Calculated properties

Q: What does r2SCAN+SOC give for tin incorporated on the aluminum sublattice in tetragonal Pt3Al in P4/mbm (1 in 8)?
A: The mean density of states in a window of roughly ±0.4 eV centred on E_F is 0.500 states/eV per atom.